Simulation summary

formula & case & functional & remark & result \\
\hline
bare TiN(100) surface & tricarbonyl(2,3-dimethylbutadiene)ruthenium adsorbed on a full inhibitor layer of trimethoxy(propyl)silane (bound by Si(nPr)(OMe)3 → SiC5H13O2* + CH3O*; 1.7 per nm²), less one molecule per cell,, 1.78 nm² cell & r2SCAN+rVV10 & - & closest O···Ti contact, O of the molecule to Ti of the surface 2.14 Å; closest C···Ti contact, C of the molecule to Ti of the surface 2.14 Å; h(Ru) of the precursor above the uppermost heavy atom of the unperturbed layer -1.1 Å; Bader charge of the adsorbate -1.17 e \\
the gas-phase dissociative ionization e⁻ + GeH2F → GeHF + H⁺ + 2 e⁻ & - & CCSD(T)//ωB97X-D3(BJ) & not checked against measurements & thermochemical onset at 0 K 15.44 eV \\